1. tetragonal ordered Mg$_{0.5}$Zn$_{0.5}$La (P4/mmm), Hf$_{\mathrm{La}}$, 1 in 16: r2SCAN meta-GGA lattice parameter a 3.788 Å, cell length c 7.825 Å, mean dopant-site bond length (CN = 13) 3.348 Å, ΔV/V (per-atom volumes) -2.662 %
2. trigonal CdZn$_{2}$STe$_{2}$ (P3m1): HSE06 hybrid DFT theoretical E$_{g}$ 1.56 eV